Calculated properties

| Formula | Space group | Case | Theory | Remark | Result |
|---|---|---|---|---|---|
| a-InGaZnO$_{4}$ | - | Ga atom (bonded to 5 O; to 4 O without the defect; 3.17 Å from the defect) at an O vacancy (charge 0; the missing O was bonded to 2 Ga and 1 Zn; nearest metals Ga at 1.1 Å, Zn at 2.1 Å, Ga at 2.8 Å, Ga at 3.0 Å and Ga at 3.2 Å) | r2SCAN | such values missed their lab check; a learned potential made the glass | C_Q (e²qQ/h) of ⁷¹Ga -12.4 MHz; quadrupolar asymmetry parameter η$_{Q}$ 0.28 |
| pristine Ru(0001) | - | MoO2Cl2 adsorbed on a full inhibitor layer of ethanol (bound by EtOH → C2H5O* + ½ H2; 5.7 per nm²), less one molecule per cell,, simulation cell cross-section 1.57 nm² | rev-vdW-DF2//r²SCAN+rVV10 | not checked against measurements; it binds more strongly between the inhibitors; the adsorbed precursor is ionized, so this holds only at about one per cell | adsorption energy of the intact molecule, negative when bound -0.60 eV |
| amorphous SiO2 with 4.1 OH per nm² | - | reaction O-H* + MoOCl4 → O-MoOCl3* + HCl at a full inhibitor layer of (dimethylamino)trimethylsilane (bound by SiMe3(NMe2) + H* → SiC3H9* + C2H7N; 2.8 per nm²), less one molecule per cell,, 1.45 nm² cell | r²SCAN+rVV10 | one patch of a glass that a learned potential made; the slab has a lower form | Bader charge on the reacting O atom in the transition state -1.38 e; Bader charge on the reacting H atom in the transition state 0.54 e; Bader charge on the reacting Mo atom in the transition state 2.49 e; Bader charge on the reacting Cl atom in the transition state -0.59 e |
| diamond cubic Si | Fd-3m | C on Si's site next to Sb on Si's site, charge 0, spin 1/2, about C3v symmetry, nucleus: Si with 4 Si at 2.34 to 2.36 Å, 6.38 Å from the atom with the most spin, mean of 3 alike | r²SCAN on HSE06 geometries | - | Voronoi atomic spin population ρ 0.015 electrons |
| the reaction CH3CHCH* → CH3CCH* + H* on Mo(111) | - | - | optB88-vdW//rev-vdW-DF2 | the same calculation in rev-vdW-DF2 missed its lab check | energy barrier for the surface reaction from the adsorbed initial state 0.58 eV |
| HfO2 | Pca21 | Pb on Hf's site, in the growth that favours it most, with chemical potentials relative to the elements of -1.39 eV for Pb and -9.15 eV for Hf | r²SCAN with HSE06 band edges | not checked against measurements | formation energy in the 0 charge state with the Fermi level at the valence band maximum 1.29 eV; formation energy in the -1 charge state with the Fermi level at the valence band maximum 4.38 eV; formation energy in the -2 charge state with the Fermi level at the valence band maximum 7.29 eV; defect formation energy E^f for a mid-gap Fermi level 1.20 eV |
| cyclo[CH$_{2}$CH$_{2}$CH$_{2}$CH$_{2}$CH](ads) on TiN(100), N/Ti-terminated | - | - | rev-vdW-DF2 | - | Bader charge on the adsorbate (net) -0.54 e; adsorption-induced work function change at a coverage of one adsorbate per 1.07 nm² 0.23 eV; highest harmonic wavenumber of the adsorbate 2985 cm-1 |